DFT-r2SCAN run on Rh2Cu7 in P-31m finished: bulk modulus B0 = 187 GPa
PET-OMat-S (machine-learned potential) run on W2Ru5Ni in Amm2 finished: bulk modulus B0 = 282 GPa